Simulation summary

Q: What does EAM (force field) give for Co3PdNi6 (P21/m, monoclinic)?
A: The K_0 is 170 GPa.

Q: What does PET-OMat-S (machine-learned potential) give for CuHg2AlTe3Se (Pc, monoclinic)?
A: The K_0 is 42 GPa.

Q: What does DFT-PBEsol give for IrNi2Ge2Si (P4mm, tetragonal)?
A: The K_0 is 174 GPa.

Task: estimate the DFT-PBEsol result for Mg5AgIn4 (P4/mmm, tetragonal).
Answer: K_0 48 GPa